First-principles data

compound & symmetry & method & remark & κ_e (Wiedemann–Franz, 300 K) [W m-1 K-1] & ratio of bulk modulus to shear modulus & longitudinal speed of sound [km/s] & shear wave velocity [km/s] & average acoustic velocity [km/s] & θ_D [K] & κ_ph,min [W m-1 K-1] \\
\hline
NiPdSi2 & Pmc2_1, #26 & DFT-r2SCAN & metallic, and in good metals electrons carry most of the heat & 51 & 2.24 & 6.31 & 3.34 & 3.73 & 469 & 1.3 \\